{"formula": "HfO₂(1̄11) (monoclinic, hydroxylated, 2.3 terminal OH nm⁻² + 2.3 bridging OH nm⁻²)", "case": "surface Hf atom (bonded to 6 O, and to N of the adsorbate; 1.8 Å below the adsorbate-free surface's top heavy atom; one of 2 alike) beside the adsorbed product of the step O-Hf(NEtMe)3* + O3 → O-Hf(NEtMe)2(NMeCHMe-OOOH)* (earlier: Hf(NEtMe)4 binds at O-H and loses NEtMe as HNEtMe), adsorption density 0.76 nm⁻²", "xc": "HSE06 ΔSCF on r2SCAN+rVV10 geometries", "remark": "its lab check passed, but had no case like this; the product may have lower forms; less sure for a transition metal in a compound", "Hf 4f7/2 core-level shift with respect to the substrate line [eV]": 0.05}